Calculated properties

Formula; Symmetry; Case; Functional; Remark; Surface energy [J m-2]
GeSiO4; P21; (001) surface, 14.1 Å film; DFT (PBE); doubtful: it includes the strain energy of another functional's geometry; 1.49
(112̄0) InAlZnO₄ surface; R3m; 8.2 Å thin film; DFT (r2SCAN); -; 1.30
(110) zinc-blende aluminum arsenide surface; F4̄3m; 4.1 Å thin film; r²SCAN+rVV10; doubtful: it includes the strain energy of another functional's geometry; 0.79
(001) sodium antimonite surface; C2/c; 8.7 Å thin film; vdW-DF-cx; doubtful: it includes the strain energy of another functional's geometry; 0.59
(100) ordered Sc₀.₆Al₀.₄N surface; C2/m; 4.4 Å thin film; SevenNet-0 (machine-learned potential); -; 2.55
(100) Hf₂Pd surface; I4/mmm; 4.9 Å thin film; CHGNet 0.3.0 (machine-learned potential); -; 1.60
(010) CoPdSi₂ surface; P2₁/m; 8.2 Å thin film; DFT (PBE); -; 1.76
RbAu4In2; I4/mcm; (101) surface, 12.1 Å film; DFT (PBEsol); -; 0.69
(010) MgCd₂SeTe₂ surface; Cm; 9.0 Å thin film; PET-OMAD-S (machine-learned potential); -; 0.29
(110) CaC2-type lanthanum dicarbide surface; -; 11.2 Å thin film; DFT (PBE); -; 0.55
(001) CoCu₂ surface; I4/mmm; 16.9 Å thin film; SevenNet-l3i5 (machine-learned potential); -; 1.30
(0001) hexagonal close-packed ruthenium surface; -; 8.5 Å thin film; DFT (PBEsol); -; 3.05
(0001) ScInO₃ surface; R3̄; 4.8 Å thin film; DFT (PBEsol); -; 1.30
(001) γ-lithium aluminate surface; -; 6.3 Å thin film; WC; doubtful: it includes the strain energy of another functional's geometry; 1.61
(112̄0) ScNbC₂ surface; R3̄m; 7.9 Å thin film; PET-MAD-S 1.6 (machine-learned potential); -; 3.13
awaruite (Ni₃Fe); -; (111) face, 4.0 Å thin film; DFT (LDA); doubtful: it includes the strain energy of another functional's geometry; 2.56